Calculated properties

Calculations on the (11-20) surface of Zn2SeTe (P3m1) (4.2 Å film) with PBE yield a surface energy per unit area of 0.16 J/m².